First-principles data

OsSrF6 [P-1, triclinic]
functional: r2SCAN meta-GGA
unsigned quadrupole coupling constant (QCC) of Os: 734 MHz
highest zero-field quadrupole resonance frequency of the Os nuclei: 367 MHz

IrBiCaO6 [P-31c, trigonal]
functional: r2SCAN meta-GGA
unsigned quadrupole coupling constant (QCC) of Bi: 15.4 MHz
highest zero-field quadrupole resonance frequency of the Bi nuclei: 2.43 MHz
electric field gradient (EFG) Vzz at iridium nuclei: -3.00 ×10²¹ V/m²
quadrupole asymmetry parameter for iridium: 0.55
unsigned quadrupole coupling constant (QCC) of Ir: 59.1 MHz
highest zero-field quadrupole resonance frequency of the Ir nuclei: 31.0 MHz

Al3AuMg3Si2 [P-62m, hexagonal]
functional: r2SCAN meta-GGA
unsigned quadrupole coupling constant (QCC) of Au: 30.7 MHz
highest zero-field quadrupole resonance frequency of the Au nuclei: 15.4 MHz

Ir2CoY8 [C2/m, monoclinic]
functional: r2SCAN meta-GGA
unsigned quadrupole coupling constant (QCC) of Ir: 255 MHz
highest zero-field quadrupole resonance frequency of the Ir nuclei: 131 MHz

Al3Ir2NiHf2Sc [Amm2, orthorhombic]
functional: r2SCAN meta-GGA
unsigned quadrupole coupling constant (QCC) of Hf: 1443 MHz
highest zero-field quadrupole resonance frequency of the Hf nuclei: 308 MHz

GaIr2BaP [I4mm, tetragonal]
functional: r2SCAN meta-GGA
unsigned quadrupole coupling constant (QCC) of Ir: 283 MHz
highest zero-field quadrupole resonance frequency of the Ir nuclei: 148 MHz

HgSrOSe [P6_3mc, hexagonal]
functional: r2SCAN meta-GGA
unsigned quadrupole coupling constant (QCC) of Hg: 194 MHz
highest zero-field quadrupole resonance frequency of the Hg nuclei: 97.2 MHz

Ga4AuPd [P4/mmm, tetragonal]
functional: r2SCAN meta-GGA
unsigned quadrupole coupling constant (QCC) of Au: 39.0 MHz
highest zero-field quadrupole resonance frequency of the Au nuclei: 19.5 MHz

Zn3Ca3Ba [R-3m, rhombohedral]
functional: r2SCAN meta-GGA
unsigned quadrupole coupling constant (QCC) of Ca: 1.43 MHz
highest zero-field quadrupole resonance frequency of the Ca nuclei: 0.291 MHz
electric field gradient (EFG) Vzz at zinc nuclei: 1.87 ×10²¹ V/m²
quadrupole asymmetry parameter for zinc: 0.96
unsigned quadrupole coupling constant (QCC) of Zn: 5.53 MHz
highest zero-field quadrupole resonance frequency of the Zn nuclei: 1.47 MHz

Hg2CaCs3Br9 [P-3m1, trigonal]
functional: r²SCAN+rVV10
unsigned quadrupole coupling constant (QCC) of Hg: 1.46 MHz
highest zero-field quadrupole resonance frequency of the Hg nuclei: 0.730 MHz

Os2LaB2 [Fddd, orthorhombic]
functional: r2SCAN meta-GGA
unsigned quadrupole coupling constant (QCC) of Os: 791 MHz
highest zero-field quadrupole resonance frequency of the Os nuclei: 408 MHz

Ga2Ca3Ba2 [C2/m, monoclinic]
functional: r2SCAN meta-GGA
unsigned quadrupole coupling constant (QCC) of Ga: 25.9 MHz
highest zero-field quadrupole resonance frequency of the Ga nuclei: 14.8 MHz

YbOsB2 [Pnma]
functional: r2SCAN meta-GGA
unsigned quadrupole coupling constant (QCC) of B: 0.424 MHz

RuHg2KCl8 [P-1, triclinic]
functional: r²SCAN+rVV10
unsigned quadrupole coupling constant (QCC) of Hg: 94.6 MHz
highest zero-field quadrupole resonance frequency of the Hg nuclei: 52.8 MHz

CuAu2Sn4 [C2/m]
functional: r2SCAN meta-GGA
unsigned quadrupole coupling constant (QCC) of Au: 53.1 MHz
highest zero-field quadrupole resonance frequency of the Au nuclei: 26.6 MHz

Pt3AuB [C2/m]
functional: r2SCAN meta-GGA
unsigned quadrupole coupling constant (QCC) of B: 0.353 MHz
highest zero-field quadrupole resonance frequency of the B nuclei: 0.181 MHz

wurtzite-stannite HgCu2GeS4
functional: r2SCAN meta-GGA
unsigned quadrupole coupling constant (QCC) of Hg: 49.6 MHz
highest zero-field quadrupole resonance frequency of the Hg nuclei: 26.4 MHz
quadrupole asymmetry parameter for germanium: 0.04

Ir2EuSi2 [I4/mmm, tetragonal]
functional: r2SCAN meta-GGA
unsigned quadrupole coupling constant (QCC) of Ir: 8.64 MHz
highest zero-field quadrupole resonance frequency of the Ir nuclei: 4.45 MHz

RbAuSe2O8 [C2/m, monoclinic]
functional: r2SCAN meta-GGA
unsigned quadrupole coupling constant (QCC) of Au: 70.4 MHz
highest zero-field quadrupole resonance frequency of the Au nuclei: 35.5 MHz

Ga12IrLa2 [P4/nbm, tetragonal]
functional: r2SCAN meta-GGA
unsigned quadrupole coupling constant (QCC) of Ir: 42.2 MHz
highest zero-field quadrupole resonance frequency of the Ir nuclei: 21.1 MHz

Ca4NiAu [C2/c]
functional: r2SCAN meta-GGA
unsigned quadrupole coupling constant (QCC) of Au: 92.9 MHz
highest zero-field quadrupole resonance frequency of the Au nuclei: 47.1 MHz

Li4Mg2HgGa [P-4m2]
functional: r2SCAN meta-GGA
unsigned quadrupole coupling constant (QCC) of Hg: 44.2 MHz
highest zero-field quadrupole resonance frequency of the Hg nuclei: 22.1 MHz

GaBa2 [I4/mmm, tetragonal]
functional: r²SCAN+rVV10
unsigned quadrupole coupling constant (QCC) of Ga: 5.70 MHz
highest zero-field quadrupole resonance frequency of the Ga nuclei: 2.85 MHz

Ir4Ti3Sc [P4/mmm, tetragonal]
functional: r2SCAN meta-GGA
unsigned quadrupole coupling constant (QCC) of Ir: 120 MHz
highest zero-field quadrupole resonance frequency of the Ir nuclei: 66.1 MHz